Calculated properties

[LDA] rhombohedral Nb3Cr3Ge2 (space group R32, #155): density of states within about 0.2 eV of the Fermi energy = 0.541 states/eV per atom
[r²SCAN+SOC] Zr4PbC2Se (space group P-6m2): density of states within about 0.2 eV of the Fermi energy = 0.334 states/eV per atom
[r2SCAN] CoVAl (space group I4mm): density of states within about 0.2 eV of the Fermi energy = 0.923 states/eV per atom, mean carrier speed at the Fermi energy = 2.117 10⁵ m/s
[OFR2] rhombohedral Y3C (space group R-3m, #166), under an applied pressure of 1 GPa: density of states within about 0.2 eV of the Fermi energy = 1.092 states/eV per atom, mean carrier speed at the Fermi energy = 1.827 10⁵ m/s